| compound | symmetry | functional | result |
|---|---|---|---|
| Ti2FeAl | P4/mmm | DFT (r2SCAN) | ⟨q_Bader⟩(Ti) 1.06 e; ⟨q_Bader⟩(Fe) -1.30 e; ⟨q_Bader⟩(Al) -0.82 e |
| C₂₀H₂₀Cu₅N₆O₁₄ | P1̄ | r2SCAN+rVV10 | net magnetization 0.019 T |
| RbNaZrCl6 | P-31c | r2SCAN+rVV10 shifted to the HSE06 gap | direct absorption onset at α = 1 μm⁻¹ 5.22 eV; calculated onset–gap separation (E_onset − E_gap) 0.03 eV; direct absorption onset at α = 10 μm⁻¹ 5.31 eV; linear absorption coefficient (direct transitions, 589 nm) 0.00 per μm; maximum theoretical PV efficiency for a 0.5-micrometer-thick absorber (direct absorption only) 0.0 % |
| Na₂UMoO₆ (sodium uranium molybdenum oxide) | P2₁/c | r2SCAN+U shifted to the HSE06 gap | index of refraction at 4° to the a-axis for a wavelength of 589 nm 2.36; RI at 589 nm (along b) 2.40; n(589 nm) nearly ⊥ ab 3.15 |
| RbNdMo2O8 | Pbcn | DFT (r2SCAN) | Rb-site Vzz 3.12 ×10²¹ V/m²; quadrupole asymmetry parameter for rubidium 0.81; Rb quadrupolar coupling magnitude 10.1 MHz; highest ν_NQR(Rb) 5.57 MHz; Mo-site Vzz -8.22 ×10²¹ V/m²; quadrupole asymmetry parameter for molybdenum 0.31 |
| Ta-Rh-Cu compound TaRh₂Cu | P4/mmm | DFT (r2SCAN) | real permittivity ε′ at 633 nm 20; imaginary permittivity ε″ at 633 nm 36 |
| Nb-Ni-Rh-Zn compound NbNiRhZn | F4̄3m | DFT (r2SCAN) | average volume per atom 14.0 A^3/atom |
| Rb4OsO4 | C2/m | r2SCAN shifted to the HSE06 gap | long-wavelength refractive index 1.87; electronic dielectric constant 3.48; 589 nm refractive index 1.95; optical birefringence (λ → ∞) 0.180; 589 nm birefringence 0.212; direct absorption onset at α = 1 μm⁻¹ 2.21 eV |